First-principles data

HSE06+D3(BJ) predicts that ZrTe2 in No. 166 (at 1.5 GPa) has an average volume per atom of 27.9 Å³/atom. SOGGA predicts that CoPd3 in No. 123 (+2% biaxial strain in the (001) plane) has a net magnetic moment μ of 0.75 μB per atom. When unstrained CoPd3 (phase not stated) is measured, the saturation moment per atom is 0.84 μB.